First-principles data

HfZrN2 (P-1), neutral N vacancy (next to 4 Hf and 2 Zr), 32-atom cell, from the pure elements by rev-vdW-DF2 (remark: doubtful: it includes the strain energy of another functional's geometry) -> E_f 3.80 eV
hexagonal TaMoC2 (P-6m2), neutral Mo vacancy (VMo), cell size N_atoms = 36 by DFT (PBEsol) -> density of states N(E) averaged over approximately E_F ± 0.4 eV 0.452 states/eV per atom
rhombohedral InGaNAs (R3m), neutral As-on-In antisite (AsIn), 28-site supercell, all Δμ = 0 relative to the elemental phases by r2SCAN meta-GGA (remark: doubtful: it includes the strain energy of another functional's geometry) -> E_f 2.64 eV
SnGeN2 (Ima2), (010) surface, 11.7 Å film by DFT (PBE) -> ionization potential 4.44 eV
Pb3S2Te (P-3m1), Cl substituting for Te, 1 in 4 by DFT (PBE) -> calculated energy of the lowest unoccupied state relative to the highest occupied state 0.000 eV
tetragonal Sr2ZrSnO6 (I4/m), neutral Sr-on-Zr antisite (SrZr), 40-site supercell, all Δμ = 0 relative to the elemental phases by DFT (PBE) -> E_f 8.43 eV
orthorhombic NaLiC2 (Imm2) by DFT (PBEsol) -> highest phonon frequency at q = 0 for the cell used in the calculation 1880 cm^-1, LiC–NaC mixing energy (Immm endmembers as reference) 64.59 meV per atom
Mg4SiGe (R-3m), (11-20) surface, 4.5 Å film by DFT (PBE) -> electron affinity χ 3.32 eV
cubic GaIn3N4 (P-43m), neutral In self-interstitial (In_i), cell size N_atoms = 32 by DFT (PBEsol) -> calculated largest E_g near the Fermi energy 0.326 eV, calculated energy of the lowest unoccupied state relative to the highest occupied state 0.000 eV
MoSeTe (P-3m1), sheet, 2 layers by HSE06@PBE -> calculated E_gap 1.49 eV
chalcopyrite CuGaS2 (I-42d), Pb substituting for Cu, 1 in 8 by PET-OMAD-S (machine-learned potential) -> ΔE_sub 1.98 eV
(100)-oriented monoclinic Fe2CoNi3 surface (C2), film thickness 4.1 Å by DFT (PBE) -> density of states N(E) averaged over approximately E_F ± 0.2 eV 1.107 states/eV per atom, spin polarization near the Fermi level -69.52 %, maximum site-projected spin moment 2.837 μ_B